DFT results

Compound	Case	Method	Remark	Result
SiGe (space group F-43m) doped with 8.7×10²⁰ cm⁻³ Sb occupying 3.7% of the Si sublattice	non-SOC calculation, ordered alloy host at its undoped r2SCAN lattice constants, periodic neutral impurity array	TASK on r²SCAN geometries	the same calculation in HSE06 missed its lab check	rigid-band conductivity effective mass of the pure host at the same free-electron density 0.362 m_e; unscreened free-carrier plasma energy from rigid filling of the undoped host's conduction bands to the same electron concentration 1.82 eV
2H-stacked MoS₂ (P63/mmc) in which tantalum substitutes for 2% of the molybdenum atoms (impurity density 3.7×10²⁰ cm⁻³)	bulk layered host at its undoped r2SCAN+rVV10 lattice constants, regularly spaced neutral dopants, without spin-orbit effects	r²SCAN on r²SCAN+rVV10 geometries	the same calculation in HSE06 missed its lab check	optical m* (undoped host, RBA, same hole density p) 0.785 m_e; unscreened plasmon energy of the undoped host at matched hole density in the rigid-band approximation (RBA) 0.805 eV